Calculated properties

[DFT-HSE06] 4H-SiC (P63mc), vacancy of Si, 4H polytype, charge -1, spin 3/2, on the hexagonal site of Si, about C3v symmetry (remark: such values missed their lab check; not corrected for spin contamination; values under 150 MHz may be the supercell's): zero-field splitting D (spin-spin part only) = 12 MHz, size of the zero-field splitting E (spin-spin part only) = 0.00 MHz